Computed values

## silicon replacing Hf at the (-111) twin boundary in monoclinic HfO2, in charge state 0, with 1.32 nm² of boundary area per solute atom
r²SCAN results
remark: not checked against measurements
segregation energy from a substitutional site in bulk HfO2 (negative if bound) (most stable site): -1.47 eV